Calculated properties

compound, symmetry, system, theory, density of states within about 0.4 eV of the Fermi level [states/eV per atom]
Ti₃TaC₂, P6₃/mmc, "N replacing C, 1 in 16", HSE06, 0.457